| compound | symmetry | functional | remark | result |
|---|---|---|---|---|
| InCuSr2O3S | P4/nmm | PBEsol | - | m_h* (harmonic average over directions) 0.885 m_e |
| Ba4SSe3 | Cmmm | r²SCAN-L | - | m_h* (harmonic average over directions) 0.587 m_e |
| RbCl2F | P4/mmm | LDA (VWN) | doubtful | m_h* (harmonic average over directions) 2.550 m_e |
| Bi2SO6 | C2/c | PBEsol | - | m_h* (harmonic average over directions) 1.278 m_e; G_Hill 40.46 GPa; aggregate Young's modulus Y (VRH) 107.8 GPa; Poisson's ratio (Hill) 0.333; polycrystalline longitudinal elastic wave velocity v_l 4.554 km s⁻¹ |
| TlHCl | I4/mmm | PBEsol | doubtful: two programs disagree under PBEsol | m_h* (harmonic average over directions) 0.803 m_e |
| SrMg2Br6 | P-62m | AM05 | - | m_h* (harmonic average over directions) 0.730 m_e |
| GaBaPO | P3m1 | TM | - | m_h* (harmonic average over directions) 0.254 m_e |
| Au2SrBa3O4I2 | Cm | r²SCAN | - | m_h* (harmonic average over directions) 5.488 m_e; highest Γ-point phonon frequency of the simulation cell 585.9 cm-1; energy relative to the composition-weighted average of Ba2AuO2I and Sr2AuO2I in their R-3m forms 5.305 meV per atom |